DFT results

PBEsol gives a (110)-oriented surface of monoclinic intermetallic La2PdAl2 [C2/m] (8.4 Å thick layer) a specific surface energy of 1.2 J/m².

PBEsol gives a lanthanum atom occupying a calcium lattice site (La_Ca) in hexagonal Ca2NI [P6_3/mmc] (sublattice concentration 1/16) a substitutional energy of 0.3 eV.

PBEsol predicts that trigonal Zr6CO2 [P-31m] has a bulk modulus of 171 GPa.

r2SCAN predicts that Ti4FeZn [P4/mmm] has a DOS within ~0.2 eV of EF of 0.610 states/eV per atom.